We ran the relaxation of a second structure type (r²SCAN) on NaZnP (P63/mmc) and found that its calculated Kohn–Sham gap change on transformation to the half-Heusler phase is -0.56 eV and its volumetric change ΔV/V on adopting the C1_b (half-Heusler) structure is -6.1 %.